Relaxed structures from a DFT study of these cases:
- H2 adsorbed on amorphous Si3N4 with 4.3 NH2 and 4.3 NH per nm², carrying the product of N-H* + Ru(dmpd)2 → N-Ru(dmpd)* + Hdmpd
- the reaction Ru(dmpd)* + H2 → RuH(dmpd)* + H* (with that H on an atom that held the fragment) on amorphous Si3N4 with 4.3 NH2 and 4.3 NH per nm², carrying the product of N-H* + Ru(dmpd)2 → N-Ru(dmpd)* + Hdmpd
- the reaction Ru(dmpd)* + H2 → RuH* + Hdmpd on amorphous Si3N4 with 4.3 NH2 and 4.3 NH per nm², carrying the product of N-H* + Ru(dmpd)2 → N-Ru(dmpd)* + Hdmpd

They can include metastable forms and reference structures, such as a clean host or a free molecule. Learned potentials proposed many of the starting structures, and made any amorphous part.

A slab (C7H40N46RuSi31), relaxed in r2SCAN+rVV10 with the first 39 atoms held:
125
Lattice="10.7284 0 0 0.5929 10.8538 0 0 0 27.5" pbc="T T F"
H 2.188 4.547 6
H 5.754 2.33 6.18
H 10.494 4.26 6.169
H 3.997 7.335 6.398
H 6.981 8.052 6.418
H 3.483 2.948 6.589
H 6.258 10.457 6.727
H 5.228 4.858 6.786
Si 1.007 4.578 6.898
H 1.956 8.568 7.009
H 10.335 1.802 7.178
N 3.734 6.919 7.282
Si 5.192 1.868 7.478
N 3.711 2.662 7.536
N 8.811 6.255 7.483
H 2.967 10.382 7.474
N 5.474 0.144 7.553
H 8.732 0.884 7.606
H 11.187 8.916 7.608
N 0.959 6.191 7.706
Si 7.428 7.49 7.714
N 8.138 0.096 7.828
Si 4.791 5.75 7.882
Si 2.231 7.385 7.867
N 10.335 8.554 8.019
N 1.193 3.546 8.276
Si 10.277 6.88 8.401
N 3.258 10.443 8.433
Si 10.619 2.415 8.501
N 6.178 6.616 8.522
Si 6.696 0.455 8.708
N 6.376 2.136 8.84
Si 2.89 3.427 8.774
Si 9.291 9.658 8.783
Si 8.696 4.95 8.914
N 7.897 8.588 8.904
N 9.094 3.269 8.985
N 3.942 4.813 9.137
N 2.371 7.853 9.543
Si 2.254 0.798 9.611
N 0.535 1.142 9.566
Si 3.465 9.266 9.646
Si 7.49 3.032 9.842
N 9.797 5.968 9.787
N 7.274 4.75 9.896
N 3.078 2.26 9.992
N 4.971 8.662 10.016
Si 6.623 8.934 10.002
Si 6.403 6.202 10.219
N 7.102 10.535 10.337
N 9.651 10.517 10.301
Si 3.912 5.079 10.82
N 3.391 10.569 10.816
Si 10.525 0.258 10.9
Si 2.003 7.076 11.116
N 4.99 6.269 11.221
N 6.908 7.653 11.152
N 2.298 5.344 11.274
Si 10.047 5.75 11.45
N 7.766 2.453 11.459
Si 8.435 10.301 11.487
Si 3.638 2.438 11.619
N 4.633 3.775 11.604
Si 4.805 7.939 11.639
N 0.957 9.667 11.617
N 10.522 4.108 11.819
N 0.411 7.044 11.756
N 4.709 1.243 12.237
N 3.09 8.022 12.152
N 10.444 1.345 12.273
Si 9.414 2.78 12.27
N 8.951 8.818 12.304
Si 4.299 10.712 12.294
Si 1.458 4.26 12.391
Si 10.624 8.55 12.404
Si 6.423 1.744 12.532
H 5.044 4.044 12.49
N 8.732 6.041 12.497
N 2.204 2.684 12.566
Si 7.864 7.494 12.58
N 5.243 9.301 12.749
H 6.208 9.635 12.698
N 7.279 0.293 12.856
Si 2.124 9.345 12.863
H 8.505 5.284 13.135
Si 1.23 1.411 13.225
N 2.879 10.833 13.327
H 8.071 10.772 13.771
N 6.211 2.77 13.88
N 8.965 3.248 13.879
N 1.612 4.987 13.938
N 0.825 8.79 13.876
H 1.412 5.973 14.015
N 6.936 7.449 13.999
H 6.827 3.538 14.095
H 8.459 2.552 14.416
H 5.329 2.802 14.363
H 9.806 3.468 14.404
H 0.896 8.132 14.638
H 1.284 4.479 14.747
H 7.463 6.927 14.696
N 0.734 1.933 14.795
Ru 5.542 8.499 14.938
H 4.231 1.092 15.026
H 10.737 1.377 15.23
H 9.91 10.307 15.294
H 1.491 2.05 15.454
H 3.653 5.875 15.741
H 6.907 10.757 15.663
H 9.452 10.638 15.785
H 2.757 0.688 15.903
H 2.423 7.131 15.869
C 3.841 0.697 15.966
C 6.381 9.935 16.154
C 4.957 10.172 16.238
C 3.309 6.713 16.35
H 2.983 9.374 16.315
C 4.034 9.127 16.449
H 5.963 6.305 16.544
C 4.387 7.744 16.514
C 5.761 7.367 16.684
H 4.157 1.369 16.771
H 6.952 9.535 16.987
H 3.013 6.317 17.327
H 6.363 7.814 17.47

A slab (C7H38N46RuSi31), relaxed in r2SCAN+rVV10 with the first 39 atoms held:
123
Lattice="10.7284 0 0 0.5929 10.8538 0 0 0 27.5" pbc="T T F"
H 2.188 4.547 6
H 5.754 2.33 6.18
H 10.494 4.26 6.169
H 3.997 7.335 6.398
H 6.981 8.052 6.418
H 3.483 2.948 6.589
H 6.258 10.457 6.727
H 5.228 4.858 6.786
Si 1.007 4.578 6.898
H 1.956 8.568 7.009
H 10.335 1.802 7.178
N 3.734 6.919 7.282
Si 5.192 1.868 7.478
N 3.711 2.662 7.536
N 8.811 6.255 7.483
H 2.967 10.382 7.474
N 5.474 0.144 7.553
H 8.732 0.884 7.606
H 11.187 8.916 7.608
N 0.959 6.191 7.706
Si 7.428 7.49 7.714
N 8.138 0.096 7.828
Si 4.791 5.75 7.882
Si 2.231 7.385 7.867
N 10.335 8.554 8.019
N 1.193 3.546 8.276
Si 10.277 6.88 8.401
N 3.258 10.443 8.433
Si 10.619 2.415 8.501
N 6.178 6.616 8.522
Si 6.696 0.455 8.708
N 6.376 2.136 8.84
Si 2.89 3.427 8.774
Si 9.291 9.658 8.783
Si 8.696 4.95 8.914
N 7.897 8.588 8.904
N 9.094 3.269 8.985
N 3.942 4.813 9.137
N 2.371 7.853 9.543
Si 2.258 0.797 9.612
N 0.538 1.145 9.566
Si 3.475 9.262 9.638
Si 7.491 3.031 9.844
N 9.791 5.973 9.794
N 7.279 4.75 9.908
N 3.079 2.262 9.995
N 4.975 8.636 9.992
Si 6.626 8.926 10.012
Si 6.404 6.202 10.216
N 7.1 10.531 10.34
N 9.649 10.529 10.299
Si 3.913 5.085 10.822
N 3.401 10.565 10.81
Si 10.524 0.267 10.898
Si 1.995 7.073 11.109
N 6.959 7.623 11.13
N 4.996 6.275 11.233
N 2.293 5.341 11.265
N 7.769 2.459 11.464
Si 10.057 5.754 11.456
Si 8.433 10.307 11.485
Si 3.643 2.437 11.623
N 4.63 3.782 11.613
Si 4.765 7.947 11.63
N 0.957 9.681 11.617
N 10.522 4.11 11.805
N 0.411 7.049 11.761
N 3.069 8.02 12.136
N 4.722 1.247 12.232
N 10.452 1.353 12.274
Si 9.422 2.781 12.265
N 8.964 8.829 12.301
Si 4.33 10.701 12.278
Si 1.459 4.256 12.385
Si 10.636 8.561 12.413
Si 6.429 1.745 12.541
H 5.025 4.054 12.504
N 2.207 2.683 12.574
N 8.791 6.065 12.584
Si 7.887 7.505 12.566
N 5.215 9.279 12.689
Si 2.134 9.356 12.849
N 7.293 0.299 12.862
H 6.175 9.532 12.894
H 8.42 5.252 13.069
Si 1.243 1.397 13.232
N 2.909 10.833 13.326
H 8.125 10.8 13.775
N 6.214 2.745 13.911
N 8.981 3.261 13.872
N 1.583 4.953 13.949
N 0.847 8.794 13.876
H 6.796 3.539 14.127
H 1.174 5.864 14.101
N 7.054 7.456 14.053
H 6.169 7.913 14.234
H 8.481 2.585 14.437
H 5.314 2.768 14.362
H 9.807 3.55 14.386
H 0.936 8.101 14.606
H 1.393 4.334 14.724
N 0.75 1.828 14.835
H 10.644 1.348 15.149
Ru 8.348 7.041 15.43
H 1.477 1.666 15.523
H 10.201 9.84 15.814
H 8.547 10.462 16.019
H 10.52 4.284 16.306
H 8.184 4.511 16.541
H 6.772 8.982 16.522
C 9.342 9.878 16.488
H 0.906 5.638 16.593
C 8.838 8.502 16.833
C 10.729 5.143 16.947
C 8.215 5.548 16.876
H 10.844 7.754 16.94
C 7.435 8.195 16.878
C 9.549 6.072 17.019
C 9.801 7.461 17.04
H 9.634 10.41 17.401
H 7.427 5.774 17.587
H 7.013 7.62 17.697
H 10.936 4.742 17.945

A slab (C7H38N46RuSi31), relaxed in r2SCAN+rVV10 with the first 39 atoms held:
123
Lattice="10.7284 0 0 0.5929 10.8538 0 0 0 27.5" pbc="T T F"
H 2.188 4.547 6
H 5.754 2.33 6.18
H 10.494 4.26 6.169
H 3.997 7.335 6.398
H 6.981 8.052 6.418
H 3.483 2.948 6.589
H 6.258 10.457 6.727
H 5.228 4.858 6.786
Si 1.007 4.578 6.898
H 1.956 8.568 7.009
H 10.335 1.802 7.178
N 3.734 6.919 7.282
Si 5.192 1.868 7.478
N 3.711 2.662 7.536
N 8.811 6.255 7.483
H 2.967 10.382 7.474
N 5.474 0.144 7.553
H 8.732 0.884 7.606
H 11.187 8.916 7.608
N 0.959 6.191 7.706
Si 7.428 7.49 7.714
N 8.138 0.096 7.828
Si 4.791 5.75 7.882
Si 2.231 7.385 7.867
N 10.335 8.554 8.019
N 1.193 3.546 8.276
Si 10.277 6.88 8.401
N 3.258 10.443 8.433
Si 10.619 2.415 8.501
N 6.178 6.616 8.522
Si 6.696 0.455 8.708
N 6.376 2.136 8.84
Si 2.89 3.427 8.774
Si 9.291 9.658 8.783
Si 8.696 4.95 8.914
N 7.897 8.588 8.904
N 9.094 3.269 8.985
N 3.942 4.813 9.137
N 2.371 7.853 9.543
Si 2.257 0.8 9.611
N 0.538 1.139 9.558
Si 3.466 9.266 9.646
Si 7.493 3.03 9.844
N 9.792 5.976 9.783
N 7.278 4.749 9.902
N 3.073 2.265 10
N 4.972 8.662 10.012
Si 6.624 8.935 10.002
Si 6.402 6.201 10.218
N 7.105 10.535 10.338
N 9.656 10.523 10.299
Si 3.917 5.072 10.825
N 3.398 10.571 10.814
Si 10.536 0.257 10.897
Si 2.006 7.072 11.123
N 4.989 6.269 11.219
N 6.904 7.652 11.153
N 2.307 5.336 11.301
Si 10.038 5.756 11.438
N 7.778 2.442 11.458
Si 8.441 10.306 11.483
Si 3.643 2.442 11.628
N 4.644 3.771 11.6
Si 4.807 7.939 11.635
N 0.961 9.659 11.604
N 10.505 4.111 11.78
N 0.411 7.037 11.762
N 4.715 1.245 12.246
N 3.094 8.018 12.154
N 10.473 1.346 12.266
Si 9.432 2.763 12.263
N 8.952 8.817 12.291
Si 4.304 10.713 12.296
Si 1.418 4.242 12.375
Si 10.625 8.553 12.4
Si 6.436 1.744 12.538
H 5.099 4.006 12.477
N 8.738 6.048 12.505
N 2.212 2.704 12.589
Si 7.864 7.5 12.579
N 5.251 9.302 12.74
H 6.214 9.634 12.674
N 7.302 0.298 12.863
Si 2.123 9.343 12.857
H 8.432 5.27 13.078
Si 1.256 1.408 13.267
N 2.883 10.82 13.323
N 6.231 2.839 13.826
H 8.024 10.722 13.767
N 9.031 3.25 13.883
N 0.819 8.8 13.87
N 1.272 4.839 14.004
N 6.947 7.457 14.003
H 6.999 3.417 14.137
H 0.871 5.767 14.074
H 9.818 3.743 14.296
H 8.763 2.503 14.512
H 5.498 2.711 14.504
H 2.135 4.831 14.534
H 0.882 8.156 14.643
H 7.465 6.922 14.696
N 0.896 1.799 14.888
Ru 5.556 8.521 14.93
H 4.38 1.089 14.953
H 0.792 2.775 15.126
H 0.268 1.209 15.413
H 2.499 7.163 15.508
H 6.988 10.712 15.733
H 2.876 0.862 15.824
H 3.663 5.869 15.835
C 3.954 0.756 15.903
C 3.237 6.797 16.223
H 2.986 9.477 16.195
C 6.402 9.912 16.194
C 4.987 10.211 16.212
C 4.02 9.195 16.38
H 5.861 6.311 16.54
C 4.332 7.8 16.454
H 4.325 1.427 16.685
C 5.687 7.378 16.678
H 6.917 9.488 17.051
H 2.726 6.557 17.162
H 6.27 7.798 17.492

A slab (H28N46RuSi31), relaxed in r2SCAN+rVV10 with the first 39 atoms held:
106
Lattice="10.7284 0 0 0.5929 10.8538 0 0 0 27.5" pbc="T T F"
H 2.188 4.547 6
H 5.754 2.33 6.18
H 10.494 4.26 6.169
H 3.997 7.335 6.398
H 6.981 8.052 6.418
H 3.483 2.948 6.589
H 6.258 10.457 6.727
H 5.228 4.858 6.786
Si 1.007 4.578 6.898
H 1.956 8.568 7.009
H 10.335 1.802 7.178
N 3.734 6.919 7.282
Si 5.192 1.868 7.478
N 3.711 2.662 7.536
N 8.811 6.255 7.483
H 2.967 10.382 7.474
N 5.474 0.144 7.553
H 8.732 0.884 7.606
H 11.187 8.916 7.608
N 0.959 6.191 7.706
Si 7.428 7.49 7.714
N 8.138 0.096 7.828
Si 4.791 5.75 7.882
Si 2.231 7.385 7.867
N 10.335 8.554 8.019
N 1.193 3.546 8.276
Si 10.277 6.88 8.401
N 3.258 10.443 8.433
Si 10.619 2.415 8.501
N 6.178 6.616 8.522
Si 6.696 0.455 8.708
N 6.376 2.136 8.84
Si 2.89 3.427 8.774
Si 9.291 9.658 8.783
Si 8.696 4.95 8.914
N 7.897 8.588 8.904
N 9.094 3.269 8.985
N 3.942 4.813 9.137
N 2.371 7.853 9.543
Si 2.256 0.797 9.613
N 0.536 1.141 9.565
Si 3.472 9.264 9.637
Si 7.493 3.03 9.845
N 9.799 5.968 9.786
N 7.271 4.745 9.889
N 3.076 2.262 9.995
N 4.974 8.638 9.988
Si 6.625 8.928 10.009
Si 6.412 6.199 10.218
N 7.1 10.531 10.341
N 9.649 10.52 10.305
Si 3.915 5.088 10.824
N 3.402 10.564 10.81
Si 10.525 0.263 10.901
Si 1.986 7.075 11.114
N 6.966 7.63 11.131
N 5.002 6.278 11.238
N 2.298 5.347 11.278
Si 10.048 5.739 11.444
N 7.775 2.457 11.466
Si 8.431 10.312 11.49
Si 3.643 2.439 11.623
N 4.632 3.782 11.607
Si 4.752 7.951 11.618
N 0.96 9.673 11.615
N 10.533 4.109 11.818
N 0.398 7.042 11.772
N 3.067 8.022 12.139
N 4.724 1.247 12.23
N 10.457 1.351 12.275
Si 9.426 2.784 12.278
N 8.968 8.837 12.321
Si 4.33 10.703 12.279
Si 1.466 4.261 12.403
Si 10.641 8.561 12.427
Si 6.431 1.75 12.539
H 5.044 4.043 12.494
N 8.699 6.001 12.465
Si 7.932 7.493 12.53
N 2.213 2.687 12.58
N 5.22 9.273 12.69
H 6.186 9.554 12.829
N 7.279 0.293 12.866
Si 2.133 9.362 12.855
Si 1.247 1.4 13.234
H 8.608 5.356 13.246
N 2.915 10.834 13.327
H 8.122 10.806 13.782
N 6.221 2.772 13.889
N 9.001 3.248 13.89
N 0.848 8.811 13.88
N 1.591 4.962 13.967
H 6.816 3.558 14.102
H 1.229 5.894 14.104
N 7.068 7.537 14.065
H 6.099 7.872 14.115
H 8.473 2.589 14.447
H 5.341 2.779 14.378
H 9.824 3.516 14.418
H 1.369 4.361 14.749
H 0.907 8.179 14.663
N 0.765 1.828 14.839
H 9.274 6.815 15.143
H 10.664 1.343 15.158
H 1.499 1.668 15.518
Ru 7.85 7.189 15.66

A slab (H28N46RuSi31, net moment 2 μB), relaxed in r2SCAN+rVV10 with the first 39 atoms held:
106
Lattice="10.7284 0 0 0.5929 10.8538 0 0 0 27.5" pbc="T T F"
H 2.188 4.547 6
H 5.754 2.33 6.18
H 10.494 4.26 6.169
H 3.997 7.335 6.398
H 6.981 8.052 6.418
H 3.483 2.948 6.589
H 6.258 10.457 6.727
H 5.228 4.858 6.786
Si 1.007 4.578 6.898
H 1.956 8.568 7.009
H 10.335 1.802 7.178
N 3.734 6.919 7.282
Si 5.192 1.868 7.478
N 3.711 2.662 7.536
N 8.811 6.255 7.483
H 2.967 10.382 7.474
N 5.474 0.144 7.553
H 8.732 0.884 7.606
H 11.187 8.916 7.608
N 0.959 6.191 7.706
Si 7.428 7.49 7.714
N 8.138 0.096 7.828
Si 4.791 5.75 7.882
Si 2.231 7.385 7.867
N 10.335 8.554 8.019
N 1.193 3.546 8.276
Si 10.277 6.88 8.401
N 3.258 10.443 8.433
Si 10.619 2.415 8.501
N 6.178 6.616 8.522
Si 6.696 0.455 8.708
N 6.376 2.136 8.84
Si 2.89 3.427 8.774
Si 9.291 9.658 8.783
Si 8.696 4.95 8.914
N 7.897 8.588 8.904
N 9.094 3.269 8.985
N 3.942 4.813 9.137
N 2.371 7.853 9.543
Si 2.276 0.797 9.619
N 0.558 1.149 9.565
Si 3.488 9.26 9.632
Si 7.496 3.026 9.842
N 9.793 5.968 9.787
N 7.273 4.738 9.891
N 3.089 2.262 10
N 4.978 8.626 10.01
Si 6.635 8.915 10.04
Si 6.42 6.196 10.224
N 7.093 10.537 10.323
N 9.655 10.591 10.28
Si 3.924 5.08 10.825
N 3.433 10.557 10.814
Si 10.536 0.289 10.896
Si 1.985 7.048 11.099
N 7.003 7.598 11.124
N 5.002 6.276 11.244
N 2.3 5.328 11.271
Si 10.016 5.734 11.445
N 7.792 2.444 11.465
Si 8.426 10.402 11.453
Si 3.657 2.444 11.63
N 4.647 3.78 11.598
Si 4.72 7.935 11.633
N 0.962 9.693 11.622
N 10.519 4.114 11.825
N 0.4 7.019 11.755
N 3.033 7.997 12.144
N 8.988 8.881 12.174
N 4.743 1.261 12.253
N 10.485 1.36 12.277
Si 9.435 2.778 12.287
Si 4.383 10.697 12.278
Si 1.458 4.26 12.403
Si 10.658 8.538 12.363
H 5.091 4.019 12.48
N 8.673 6.014 12.477
Si 6.449 1.776 12.554
N 2.226 2.699 12.59
Si 7.938 7.548 12.551
N 5.252 9.262 12.63
Si 2.152 9.377 12.831
N 7.372 0.367 12.899
Si 1.271 1.403 13.241
H 8.654 5.405 13.289
N 2.94 10.835 13.317
H 5.878 9.157 13.426
H 7.649 10.575 13.619
N 6.201 2.871 13.836
N 9.018 3.198 13.92
N 0.896 8.755 13.918
N 1.54 4.951 13.977
N 7.541 8.054 14.144
H 6.928 3.479 14.178
H 1.031 5.804 14.155
H 8.582 2.449 14.446
H 5.407 2.774 14.445
H 9.858 3.462 14.427
Ru 9.392 8.867 14.429
H 1.179 7.98 14.508
H 1.428 4.302 14.745
H 7.155 7.436 14.848
N 0.787 1.801 14.851
H 10.69 1.31 15.172
H 1.521 1.637 15.53
H 9.572 8.683 16.028
